Calculations on amorphous Sb29Ge28Si6S37 with r2SCAN with HSE06's shift (remark: a learned potential made the glass) yield a refractive index at a wavelength of 1550 nm of 4.018.